| compound | symmetry | case | theory | remark | result |
|---|---|---|---|---|---|
| Hg3TeS2 | C2 | - | DD-r²SCANH | - | computed VBM–CBM gap 2.19 eV |
| AgIrS2 | R-3m | - | MACE-MPA-0 (machine-learned potential) | - | volume per atom 20.4 Å³ per atom |
| AlAgSiSe4 | I-4 | - | r2SCAN meta-GGA | - | volume per atom 24.8 Å³ per atom |
| AlGaSrTe4 | P4/nbm | - | Hartree-Fock | - | G_VRH 11.70 GPa; Hill Young's modulus E_H 29.55 GPa; elastic stiffness coefficient c11 26.56 GPa; elastic stiffness coefficient c12 17.78 GPa; elastic stiffness coefficient c13 9.17 GPa |
| ordered Cd0.75Hg0.25S | P3m1 | - | GGA-PBEsol | without LO-TO splitting | top zone-centre optical mode 293 cm⁻¹ |
| Hg5S2Se2Te | I-4m2 | - | Stillinger-Weber (force field) | without LO-TO splitting | top zone-centre optical mode 339 cm⁻¹ |
| ordered GaSe0.5S0.5 | P3m1 | +1.5% [1-100] uniaxial strain | r²SCANh | - | computed VBM–CBM gap 2.15 eV |
| CrTi5 | P-1 | - | SevenNet-l3i5 (machine-learned potential) | - | lowest q = 0 optical phonon frequency ν_opt (minus sign if imaginary) 83.84 cm⁻¹ |
| CuAuTiHf | P4mm | - | PET-OMat-S (machine-learned potential) | - | volume per atom 16.9 Å³ per atom |
| CaSn2Te3 | P-3m1 | - | r2SCAN meta-GGA | - | average electron effective mass 0.19 m_e |
| Ti2LiAs3 | P-4m2 | - | r2SCAN meta-GGA | - | lowest q = 0 optical phonon frequency ν_opt (minus sign if imaginary) 81.34 cm⁻¹ |
| Cd6Se3Te2S | P31m | - | GGA-PBEsol | - | formation energy per atom -0.51 eV/atom |